## Y2BiO2 in I4/mmm, at 5 GPa
PET-OMAD-S (machine-learned potential) results
volume per atom: 18 Å3/atom

## Ag₂HgPbS₂Te₂ in C2, monoclinic, ε_[010] = -1%, uniaxial
hybrid DFT (HSE06) results
remark: doubtful
calculated band gap: 0.2 eV

## CrFe2Al in P4/mmm
DFT (r2SCAN) results
remark: without LO-TO splitting
top zone-centre optical mode: 401 cm-1

## Cu2HgSnSe4 in I-4
r2SCAN+rVV10 results
remark: doubtful: it includes the strain energy of another functional's geometry
formation enthalpy: -0.3 eV per atom

## elemental nitrogen in P6₃/mmc, hexagonal, under 0.5 GPa pressure
rev-vdW-DF2 results
remark: doubtful: two programs disagree under rev-vdW-DF2
hole conductivity effective mass (directional harmonic mean): 2.890 mₑ

## CsRbSb₂O₅ in P1, triclinic, using the CsRbBi₂O₅ cell parameters
DFT (r2SCAN) results
remark: doubtful
hole conductivity effective mass (directional harmonic mean): 3.433 mₑ

## CH₇P₇O₄ in Pc, monoclinic, under 1.5 GPa pressure
r2SCAN+D3(BJ) results
volume per atom: 13 Å3/atom

## InHfTi₂N₄ in P2/m, monoclinic, [001], [010] shear strain component = +2.25%
DFT (r2SCAN) results
density of electronic states g(E) within roughly 0.2 eV on either side of the Fermi level: 0.470 states/eV per atom
E_strained − E_unstrained: 2.563 meV/atom
shear stress τ: 3.327 GPa

## Zr4HfAlN6 in C2/m, +1% biaxial strain in the (001) plane
DFT (r2SCAN) results
longest Zr bond length in the first coordination shell: 2.547 Å
lattice strain perpendicular to the (001) planes: -0.631 %

## SrCaO₄ in C2, monoclinic
hybrid DFT (HSE06) results
formation enthalpy: -2.0 eV per atom

## MgVO₂ in C2/m, monoclinic
MS-PBEl results
CBM effective mass: 0.39 mₑ

## CSe2 in P42/mnm, at 1 GPa
HSE06+D3 results
remark: doubtful
hole conductivity effective mass (directional harmonic mean): 0.731 mₑ

## ZrSn₅Ga₂O₂ in Amm2, orthorhombic
DFT (r2SCAN) results
mass per unit volume: 6.893 g/cm³
mean NN distance: 2.529 Å
lattice parameter a: 8.874 Å
unit-cell parameter b: 4.425 Å
cell parameter along the c axis: 10.51 Å
mean bond length between the Sn site and its 2 nearest neighbours: 2.678 Å

## Ni₅Si in Pmmn, orthorhombic, ferromagnetic
DFT (PBEsol) results
formation enthalpy: -0.3 eV per atom

## BaInSn₄ in Immm, orthorhombic
WC results
remark: doubtful: it includes the strain energy of another functional's geometry
formation enthalpy: -0.4 eV per atom

## strontium fluorotitanate in R3̄m, rhombohedral
DFT (r2SCAN) results
CBM effective mass: 5.05 mₑ